1. sapphire (aluminum oxide), complex of interstitial hydrogen and aluminum-site calcium, charge -1, spin 1/2, about C1 symmetry, nucleus: O with 3 Al at 1.84 to 1.92 Å, 1 H at 2.00 Å and 1 Ca at 2.29 Å, 2.0 Å from the atom with the most spin: DFT-HSE06 (remark: this charge is never the stable one) smallest-magnitude principal value of the ¹⁷O hyperfine tensor -37.9 MHz, principal component of A(¹⁷O) with the second-largest magnitude -38.0 MHz, ¹⁷O A-tensor eigenvalue of largest magnitude -78.6 MHz, core correction A_1c to the ¹⁷O Fermi-contact hyperfine coupling 10.4 MHz